Simulation summary

With DFT (PBE), we obtain for Zn2Eu2Sb2O [P-4m2, #115] a largest atomic moment of 6.53 μB, a magnetisation of 1.00 T, a size of the spin polarisation at Fermi level of 97 % and a lead of parallel spins over the best other order of 11 meV per magnetic atom.
Calculations on barium manganese nitride (BaMn2N2) [P-3m1, #164] with DFT (r2SCAN) yield a largest atomic moment of 3.36 μB, a magnetisation of 0.00 T, a size of the spin polarisation at Fermi level of 0.0 % and a lead of parallel spins over the best other order of -501 meV per magnetic atom.